First-principles data

| compound | symmetry | system | functional | median free path ℓ of the phonons that carry heat [nm] | median velocity of the phonons responsible for heat conduction [km/s] | κ-weighted median phonon relaxation time [ps] |
|---|---|---|---|---|---|---|
| orthorhombic MgSeO3 (magnesium selenite) | No. 62 | for T = 600 K | r2SCAN | 10 | 3.2 | 2.8 |
| tetragonal Li1 N2 U1 | No. 141 | for T = 300 K | r2SCAN | 100 | 2.7 | 28 |
| tetragonal Sr2GeO4 (strontium orthogermanate) | No. 139 | for T = 600 K | r2SCAN | 18 | 3.5 | 4.7 |
| rhombohedral In2 Mg3 S6 | No. 146 | for T = 600 K | r²SCAN+rVV10 | 29 | 2.2 | 15 |
| orthorhombic As1 Ca1 P1 Sr1 Zn1 | No. 36 | for T = 600 K | r2SCAN | 15 | 2.5 | 4.8 |
| NiV(PO4)2 | P21/m | at 300 K | r²SCAN+U | 61 | 3.6 | 16 |
| trigonal Ba2 Br1 H1 O1 | No. 156 | for T = 300 K | r²SCAN+rVV10 | 26 | 1.6 | 14 |
| tetragonal Be1 Hg1 Se2 | No. 122 | for T = 300 K | r2SCAN | 64 | 1.7 | 25 |
| trigonal Al1 Bi1 O6 Te1 | No. 149 | for T = 300 K | r2SCAN | 22 | 2.6 | 11 |
| rhombohedral Cd1 Ga1 P1 S1 | No. 160 | for T = 300 K | r2SCAN | 130 | 2.3 | 56 |
| rhombohedral Bi1 O6 Sb1 Zn2 | No. 146 | for T = 300 K | r2SCAN | 18 | 2.3 | 6.9 |
| monoclinic O6 Sn5 | No. 14 | for T = 600 K | r²SCAN+rVV10 | 19 | 1.9 | 8.9 |
| trigonal Ca1 Ge1 O6 Se1 | No. 163 | for T = 600 K | r2SCAN | 15 | 3.7 | 4.2 |
| orthorhombic Mg1 N6 Si2 Sr4 | No. 70 | for T = 600 K | r2SCAN | 3.2 | 2.9 | 1.6 |
| tetragonal ZnTiN2 (zinc titanium nitride) | No. 122 | for T = 600 K | r2SCAN | 69 | 3.6 | 18 |
| trigonal Ge1 La1 O6 Sb1 | No. 149 | for T = 600 K | r2SCAN | 13 | 3.0 | 4.4 |
| BaTm2ZnO5 | Pnma | at 600 K | r2SCAN | 22 | 2.8 | 6.7 |
| cubic perovskite caesium cadmium fluoride | No. 221 | for T = 300 K | r2SCAN | 4.5 | 2.1 | 2.8 |
| B2 PdCu | - | for T = 300 K | r2SCAN | 6.2 | 2.8 | 2.0 |
| Ni2MnTi3(PO4)6 | R3 | at 600 K | r²SCAN+U | 13 | 3.7 | 2.6 |
| Y3ONSe2 | C2/m | at 300 K | r2SCAN | 26 | 2.4 | 10 |
| Ba2MgSe3 | Pnma | at 300 K | r²SCAN+rVV10 | 21 | 1.8 | 11 |
| orthorhombic Mn2 S4 Sr1 | No. 43 | for T = 600 K | r2SCAN | 15 | 2.2 | 6.5 |
| Ca4SbNTe | Cmcm | at 600 K | r²SCAN+rVV10 | 20 | 2.5 | 6.5 |